Relaxed structures from a DFT study of Ru(dmpd)2 adsorbed on Ru(0001) precovered with 7.5 CO per nm²

They can include metastable forms and reference structures, such as a clean host or a free molecule. Learned potentials proposed many of the starting structures, and made any amorphous part.

A slab (C26H22O12Ru101), relaxed in rev-vdW-DF2 with the first 50 atoms held:
161
Lattice="13.5531 0 0 -6.7765 11.7373 0 0 0 30" pbc="T T F"
Ru 0 1.565 6
Ru 2.711 1.565 6
Ru 5.421 1.565 6
Ru 8.132 1.565 6
Ru 10.842 1.565 6
Ru -1.355 3.912 6
Ru 1.355 3.912 6
Ru 4.066 3.912 6
Ru 6.777 3.912 6
Ru 9.487 3.912 6
Ru -2.711 6.26 6
Ru 0 6.26 6
Ru 2.711 6.26 6
Ru 5.421 6.26 6
Ru 8.132 6.26 6
Ru -4.066 8.607 6
Ru -1.355 8.607 6
Ru 1.355 8.607 6
Ru 4.066 8.607 6
Ru 6.776 8.607 6
Ru -5.421 10.955 6
Ru -2.711 10.955 6
Ru 0 10.955 6
Ru 2.711 10.955 6
Ru 5.421 10.955 6
Ru 1.355 0.782 8.138
Ru 4.066 0.782 8.138
Ru 6.777 0.782 8.138
Ru 9.487 0.782 8.138
Ru 12.198 0.782 8.138
Ru 0 3.13 8.138
Ru 2.711 3.13 8.138
Ru 5.421 3.13 8.138
Ru 8.132 3.13 8.138
Ru 10.843 3.13 8.138
Ru -1.355 5.477 8.138
Ru 1.355 5.477 8.138
Ru 4.066 5.477 8.138
Ru 6.777 5.477 8.138
Ru 9.487 5.477 8.138
Ru -2.711 7.825 8.138
Ru 0 7.825 8.138
Ru 2.711 7.825 8.138
Ru 5.421 7.825 8.138
Ru 8.132 7.825 8.138
Ru -4.066 10.172 8.138
Ru -1.355 10.172 8.138
Ru 1.355 10.172 8.138
Ru 4.066 10.172 8.138
Ru 6.777 10.172 8.138
Ru -0.001 1.573 10.245
Ru 2.715 1.558 10.243
Ru -1.357 3.909 10.243
Ru 1.356 3.913 10.24
Ru 0.008 6.256 10.228
Ru 5.423 6.255 10.247
Ru 8.127 6.252 10.235
Ru -4.054 8.602 10.242
Ru 4.059 8.6 10.229
Ru 2.719 10.952 10.242
Ru 5.431 1.578 10.273
Ru 8.119 1.576 10.253
Ru 10.84 1.565 10.267
Ru 4.065 3.919 10.261
Ru 6.781 3.899 10.285
Ru 9.482 3.911 10.279
Ru -2.716 6.266 10.253
Ru 2.707 6.257 10.267
Ru -1.359 8.6 10.254
Ru 1.356 8.598 10.263
Ru 6.776 8.615 10.25
Ru -0.012 10.941 10.258
Ru -5.42 10.957 10.301
Ru -2.719 10.951 10.259
Ru 5.421 10.957 10.253
Ru 4.069 0.765 12.307
Ru 6.775 0.77 12.335
Ru 9.458 0.773 12.322
Ru 2.751 3.08 12.339
Ru 10.839 3.138 12.328
Ru 6.775 5.479 12.341
Ru 1.354 10.208 12.336
Ru 1.38 0.78 12.378
Ru 5.374 3.146 12.392
Ru 8.147 3.115 12.401
Ru 9.469 5.439 12.365
Ru 4.102 5.463 12.363
Ru 5.465 7.81 12.426
Ru 8.117 7.792 12.419
Ru -4.084 10.205 12.436
Ru 4.085 10.199 12.43
Ru 6.783 10.192 12.363
Ru -1.37 10.252 12.359
Ru 12.149 0.803 12.48
Ru -0.018 3.093 12.463
Ru 1.337 5.444 12.518
Ru -1.389 5.478 12.454
Ru -0.014 7.849 12.517
Ru 2.721 7.839 12.5
Ru -2.732 7.867 12.478
C 1.362 3.734 13.837
C -5.404 11.046 13.825
C 2.75 6.217 13.855
C 6.809 7.279 13.931
C -4.145 8.312 13.941
C -1.409 8.675 13.857
C 1.374 8.704 13.853
C 4.333 8.702 13.92
C -0.774 2.038 14.031
C -2.741 5.519 13.953
C -0.079 6.127 13.957
C 4.454 11.487 13.988
C 7.941 1.557 14.186
H 8.747 0.808 14.39
H 6.945 0.961 14.365
H 5.425 1.897 14.464
C 5.105 2.956 14.671
H 10.341 2.97 14.711
H 4.046 2.984 14.949
C 8.223 2.73 15.038
O 1.684 3.562 14.974
O 2.902 6.151 15.032
O -1.402 8.98 15.009
O 1.396 8.985 15.011
O -5.625 11.017 14.997
O -2.92 5.603 15.118
O -0.075 6.168 15.14
O 6.842 7.111 15.102
O -4.158 8.442 15.114
O 4.316 8.685 15.102
O -0.796 2.061 15.208
O 4.31 11.525 15.16
C 9.643 2.776 15.547
C 7.34 3.748 15.542
C 5.926 3.838 15.477
H 5.099 5.811 15.709
H -2.67 10.916 15.722
H 3.163 0.683 16.003
H 9.955 1.813 15.971
H 7.829 4.486 16.184
Ru 6.483 1.833 16.258
H 9.799 3.577 16.278
C 5.254 4.899 16.297
H 1.853 10.725 16.421
C -2.979 11.655 16.472
H 4.266 4.57 16.64
H -0.538 10.614 16.739
C 4.96 0.545 17.183
H 5.875 5.173 17.16
H -3.615 11.13 17.204
C -0.571 11.59 17.235
H 9.612 0.184 17.323
C 1.923 11.315 17.343
H 3.976 2.44 17.354
C 7.476 0.409 17.613
C 4.875 1.897 17.663
C 7.601 1.747 18.103
H 8.62 2.145 18.103
H 2.036 10.594 18.172
H 5.21 2.165 18.664
H 6.99 2.139 18.913

A slab (C26H22O12Ru101), relaxed in rev-vdW-DF2 with the first 50 atoms held:
161
Lattice="13.5531 0 0 -6.7765 11.7373 0 0 0 30" pbc="T T F"
Ru 0 1.565 6
Ru 2.711 1.565 6
Ru 5.421 1.565 6
Ru 8.132 1.565 6
Ru 10.842 1.565 6
Ru -1.355 3.912 6
Ru 1.355 3.912 6
Ru 4.066 3.912 6
Ru 6.777 3.912 6
Ru 9.487 3.912 6
Ru -2.711 6.26 6
Ru 0 6.26 6
Ru 2.711 6.26 6
Ru 5.421 6.26 6
Ru 8.132 6.26 6
Ru -4.066 8.607 6
Ru -1.355 8.607 6
Ru 1.355 8.607 6
Ru 4.066 8.607 6
Ru 6.776 8.607 6
Ru -5.421 10.955 6
Ru -2.711 10.955 6
Ru 0 10.955 6
Ru 2.711 10.955 6
Ru 5.421 10.955 6
Ru 1.355 0.782 8.138
Ru 4.066 0.782 8.138
Ru 6.777 0.782 8.138
Ru 9.487 0.782 8.138
Ru 12.198 0.782 8.138
Ru 0 3.13 8.138
Ru 2.711 3.13 8.138
Ru 5.421 3.13 8.138
Ru 8.132 3.13 8.138
Ru 10.843 3.13 8.138
Ru -1.355 5.477 8.138
Ru 1.355 5.477 8.138
Ru 4.066 5.477 8.138
Ru 6.777 5.477 8.138
Ru 9.487 5.477 8.138
Ru -2.711 7.825 8.138
Ru 0 7.825 8.138
Ru 2.711 7.825 8.138
Ru 5.421 7.825 8.138
Ru 8.132 7.825 8.138
Ru -4.066 10.172 8.138
Ru -1.355 10.172 8.138
Ru 1.355 10.172 8.138
Ru 4.066 10.172 8.138
Ru 6.777 10.172 8.138
Ru -0.005 1.561 10.248
Ru 10.849 1.566 10.232
Ru -1.361 3.914 10.234
Ru 0.021 6.253 10.248
Ru 2.708 6.251 10.249
Ru 8.127 6.256 10.245
Ru -4.069 8.613 10.244
Ru 1.354 8.615 10.242
Ru 4.072 8.608 10.243
Ru 6.777 8.622 10.247
Ru -2.715 10.963 10.242
Ru 5.427 10.951 10.243
Ru 2.713 1.558 10.256
Ru 5.429 1.561 10.27
Ru 8.123 1.579 10.287
Ru 1.364 3.925 10.25
Ru 4.06 3.919 10.262
Ru 6.783 3.904 10.29
Ru 9.475 3.911 10.291
Ru -2.713 6.256 10.262
Ru 5.423 6.263 10.255
Ru -1.356 8.604 10.25
Ru -5.427 10.938 10.271
Ru -0.002 10.957 10.265
Ru 2.709 10.957 10.267
Ru 1.383 0.806 12.347
Ru 4.059 0.815 12.343
Ru 9.489 0.809 12.311
Ru 2.738 3.076 12.339
Ru -1.351 5.487 12.348
Ru 4.131 5.486 12.348
Ru 6.75 5.483 12.315
Ru -2.742 7.822 12.321
Ru 5.436 7.804 12.344
Ru 6.815 0.78 12.376
Ru 12.181 0.824 12.432
Ru 0.005 3.096 12.445
Ru 8.109 3.129 12.399
Ru 5.403 3.15 12.359
Ru 10.871 3.166 12.384
Ru -0.026 7.843 12.442
Ru 8.164 7.796 12.449
Ru 2.749 7.855 12.446
Ru -1.33 10.14 12.43
Ru 1.365 10.171 12.351
Ru 4.034 10.179 12.429
Ru 1.37 5.489 12.539
Ru 9.547 5.512 12.486
Ru -4.044 10.196 12.466
Ru 6.786 10.168 12.507
C 1.335 3.814 13.848
C -2.608 10.898 13.831
C -0.094 6.37 13.893
C 2.858 6.369 13.86
C 6.791 8.472 13.851
C 2.906 9.276 13.95
C -5.402 10.994 13.858
C 5.11 11.11 13.928
C -0.94 2.13 14.002
C 10.482 4.45 13.954
C 9.325 7.068 13.956
C -0.384 9.169 13.98
H 5.034 2.199 14.33
H 9.966 1.145 14.358
H 6.771 5.882 14.459
C 7.023 0.656 14.594
H 5.931 0.762 14.809
C 5.2 3.204 14.762
H 0.574 11.403 14.919
C 7.96 1.686 14.984
C 7.729 3.115 14.998
O 1.628 3.654 14.993
H 4.301 3.76 15.035
C 6.469 3.814 15.014
O 3.108 6.22 15.018
O 6.592 8.387 15.023
O -5.418 11.247 15.02
O -2.596 11.192 14.993
O 10.616 4.433 15.133
O -0.26 6.24 15.059
O -4.015 7.178 15.115
O 2.73 9.388 15.115
O 5.153 11.079 15.109
O -1.008 2.17 15.177
O -0.288 9.233 15.157
C 9.352 1.229 15.299
H 8.565 3.704 15.377
C 6.517 5.269 15.364
H 5.55 5.651 15.714
H 9.371 0.231 15.752
H 9.923 1.949 15.9
H 7.314 5.498 16.085
Ru 6.282 2.101 16.418
H 2.745 2.521 16.764
H 2.974 0.752 16.869
H 0.233 10.499 17.28
C 3.127 1.706 17.391
H 4.501 4.044 17.41
H 1.794 11.29 17.655
C 4.562 1.932 17.777
C 5.136 3.252 17.82
H -1.836 11.564 17.764
C 5.405 0.798 17.966
H 8.662 1.904 17.971
C 0.746 11.187 17.965
C 6.839 0.787 18.073
C 7.587 2.003 18.15
H 2.515 1.696 18.309
H 5.722 3.581 18.677
H 7.343 2.8 18.848
H 0.756 10.717 18.963
